compound	symmetry	method	result
LiSrSb	Pnma, no. 62	r2SCAN meta-GGA	density ρ 4.35 g/cm^3; ΔE vs. competing phases -79 meV/atom; energy of cohesion 3.11 eV per atom
VOs	Pm3̄m, no. 221	r2SCAN meta-GGA	density ρ 14.69 g/cm^3; ΔE vs. competing phases 13 meV/atom; energy of cohesion 6.72 eV per atom; DOS at the Fermi level 0.76 per eV per atom
α-MnMoO4-type chromium vanadate	-	r2SCAN meta-GGA	density ρ 3.95 g/cm^3; ΔE vs. competing phases 10 meV/atom; energy of cohesion 5.74 eV per atom
ordered Mg₀.₅Zn₀.₅Ga	P4/mmm, no. 123	r2SCAN meta-GGA	density ρ 5.63 g/cm^3; ΔE vs. competing phases 81 meV/atom; energy of cohesion 2.26 eV per atom; DOS at the Fermi level 0.31 per eV per atom
CeIrPt2B	P4mm	r2SCAN meta-GGA	density ρ 15.32 g/cm^3; ΔE vs. competing phases 27 meV/atom; energy of cohesion 6.60 eV per atom; DOS at the Fermi level 0.34 per eV per atom
SrLaZnRuO6	F-43m	r2SCAN meta-GGA	density ρ 6.62 g/cm^3; ΔE vs. competing phases 48 meV/atom; energy of cohesion 5.40 eV per atom
LaVN3	P1	r2SCAN meta-GGA	density ρ 5.98 g/cm^3; ΔE vs. competing phases 52 meV/atom; energy of cohesion 5.85 eV per atom
Ca(SH)I	P63mc	r2SCAN+rVV10	density ρ 3.08 g/cm^3; ΔE vs. competing phases 15 meV/atom; energy of cohesion 3.64 eV per atom
Sc₇Ge₂Te₂	Imm2, no. 44	r2SCAN meta-GGA	density ρ 4.81 g/cm^3; ΔE vs. competing phases 41 meV/atom; energy of cohesion 4.59 eV per atom; DOS at the Fermi level 0.57 per eV per atom
HoZnIn5	P4/mmm	r2SCAN+rVV10	density ρ 8.07 g/cm^3; ΔE vs. competing phases 67 meV/atom; DOS at the Fermi level 0.30 per eV per atom
Pt₂AsSe	P6̄m2, no. 187	r2SCAN+rVV10	density ρ 12.51 g/cm^3; ΔE vs. competing phases 275 meV/atom; energy of cohesion 4.66 eV per atom; DOS at the Fermi level 0.58 per eV per atom
ordered Zr₀.₇₅Ti₀.₂₅O₂	I4̄2m, no. 121	r2SCAN+rVV10	density ρ 5.66 g/cm^3; ΔE vs. competing phases 18 meV/atom; energy of cohesion 7.48 eV per atom